DFT results

Calculations on AgCu2PdCl8 in P2/m with r2SCAN+U+rVV10 yield an atomic volume of 23 Å³/atom.